Formula & Space group & Theory & Relative coherence contribution to the lattice thermal conductivity at 300 K (BTE, HSE06) [%] & Ratio of maximum to minimum directional lattice thermal conductivity at 300 K from the Boltzmann transport equation with HSE06 & Lattice contribution to the thermal conductivity at 300 K, minimized over direction (Boltzmann equation, HSE06 hybrid functional) [W/m-K] & Mode-averaged relative phonon linewidth ⟨Γ/ω⟩ (HSE06 + BTE, 300 K) [%] & Average lattice thermal conductivity at 300 K (HSE06) [W/m-K] \\
\hline
In2Te2S & Imm2, orthorhombic & Boltzmann equation in the hybrid HSE06 & 1.11 & 2.61 & 2.21 & 2.04 & 3.54 \\
CuInSnS4 & Imma & Boltzmann equation in the hybrid HSE06 & 10.24 & 1.50 & 1.88 & 3.90 & 2.42 \\